First-principles data

We ran DFT-PBEsol on Hf₂ZrSiO₈ [I4̄] and found that its density is 7.949 g/cm^3, its mean nearest-neighbor separation is 1.882 Å, its cell parameter a is 4.934 Å, its c-axis lattice parameter is 10.37 Å, its mean separation ⟨d⟩ between silicon and its 4 closest neighbors is 1.671 Å and its mean separation ⟨d⟩ between zirconium and its 4 closest neighbors is 2.025 Å.